First-principles data

r2SCAN run on N vacancy in a stack of orthorhombic Hf0.5Zr0.5O2 between TiN(111) electrodes, electrode side of interface 1, 3.5 Å from the interface, 6 Ti neighbours, 6.3×10¹³ /cm² (remark: one site in one model) finished: shortest distance between Ti atoms across the vacancy = 3.09 Å
r2SCAN run on N vacancy in a stack of monoclinic ZrO2(010) between TiN(001) electrodes with 5.5 more O per nm², electrode surface layer at interface 1, local coordination 5×Ti, areal concentration 9.2×10¹³ cm⁻² (remark: one site in one model; the defect moves or rebonds away from this site) finished: shortest distance between Ti atoms across the vacancy = 3.08 Å
r2SCAN run on V_N in a TiN(001)/a-Al₂O₃/TiN(001) stack, electrode side of interface 1, 4.2 Å from the interface, 6 Ti neighbours, 8.6×10¹³ /cm² (remark: one site in one model) finished: shortest distance between Ti atoms across the vacancy = 3.05 Å